r2SCAN predicts that Co$_{4}$HfV$_{3}$ intermetallic in No. 229 has a net spin moment of 0.91 μ_B/atom.

PBEsol predicts that hafnium titanium aluminum carbide (HfTi$_{2}$AlC$_{4}$) in No. 47 (constrained to the HfZr$_{2}$AlC$_{4}$ lattice) has a near-Fermi-level density of states (DOS, window half-width ≈ 0.2 eV) of 0.385 states/eV per atom.

PBEsol gives cesium silver yttrium chloride (Cs$_{2}$AgYCl$_{6}$) in No. 225 (constrained to the Cs$_{2}$AgSbCl$_{6}$ lattice) a calculated minimum direct band gap of 4.043 eV.

GAM gives AgRb$_{4}$CsO$_{2}$Te in No. 123 (remark: doubtful) a directionally averaged hole effective mass (harmonic mean) of 2.200 m_0.